Calculated properties

HSE06@PBE run on NaSbSSe (R3m), (11-20) surface, 4.1 Å film finished: ionisation energy = 5.19 eV
LDA run on Li3AlGa2S3Se3 (010) surface (Cm, #8), film thickness 5.5 Å finished: theoretical direct gap Eg,dir = 1.487 eV
LDA run on c-BP finished: a-axis lattice constant = 4.487 Å, ρ_calc = 3.072 g/cm³, average nearest-neighbor distance = 1.943 Å, minimum interatomic distance = 1.943 Å [measured: a = 4.538 Å (zincblende, 298 K), density 2.97 g/cm³ (cubic, theoretical density)]
PET-OMAD-S (machine-learned potential) run on HfTaC2 (hafnium tantalum carbide) (P4/mmm, #123) finished: V/N = 11.5 A^3/atom
PBEsol run on BaNiS2 (P4/nmm) finished: density of states within about 0.2 eV of the Fermi energy = 0.460 states/eV per atom
WC run on TiNbO4 (titanium niobium oxide) (I-4m2, #119), (100)-oriented surface, film thickness 7.9 Å finished: work function Φ = 3.84 eV
PBE run on NaLi2Sc3N3Cl3 (Cm), (010) surface, 15.0 Å film finished: conduction band minimum below the vacuum level = 1.78 eV
PBEsol run on MgCdSe2 (magnesium cadmium selenide) (R3m, #160), (11-20)-oriented surface, film thickness 4.3 Å finished: ionisation energy = 6.13 eV
PBE run on C54 TiSi2 (Fddd), (010) surface, 8.2 Å film finished: work function Φ = 4.51 eV [measured: TiSi2 (Fddd): work function 3.95 eV]
PBEsol run on LaYB6C6 (R3m, #160) finished: heat of formation = -0.08 eV atom⁻¹
PBEsol run on Pt3PdSi4 (Pm) finished: V/N = 14.8 A^3/atom
PBE run on Pd2GeSi (100) surface (Pmn2_1, #31), film thickness 5.2 Å finished: surface formation energy = 1.14 J m-2
AM05 run on dhcp Co (0001) surface, film thickness 6.0 Å finished: density of states within about 0.2 eV of the Fermi energy = 1.186 states/eV per atom, spin polarisation of the electronic states near the Fermi level = -72.42 %, maximum atom-resolved spin moment = 1.630 Bohr magnetons
vdW-DF run on InCl (indium chloride) (Cmcm, #63), Cd on the In site, x_Cd = 25% finished: theoretical maximum bandgap in the neighbourhood of the Fermi energy = 0.694 eV, theoretical energy gap between occupied and unoccupied states = 0.000 eV
PBEsol run on ZnSnTe2 (zinc tin telluride) (P4/mmm, #123) finished: G_VRH = 21.43 GPa, E_Hill = 56.62 GPa, E_mix (ref. SnTe and ZnTe, both Fm-3m) = 57.96 meV per atom, Poisson's ratio (Hill) = 0.321, polycrystalline longitudinal sound velocity = 3.471 km/s, S-wave velocity of the polycrystalline material = 1.782 km/s
PBEsol run on Ga2Te5 (gallium telluride) (I4/m, #87), (100)-oriented surface, film thickness 7.9 Å finished: surface formation energy = 0.25 J m-2